spinel cadmium chromium sulfide, spin polarization neglected | DFT (PBEsol) | energy relative to the ferromagnetic start 1144 meV per Cr atom
NiAs-type chromium monotelluride, spin polarization neglected | PW91 (remark: doubtful: it includes the strain energy of another functional's geometry) | energy relative to the ferromagnetic start 482.4 meV per Cr atom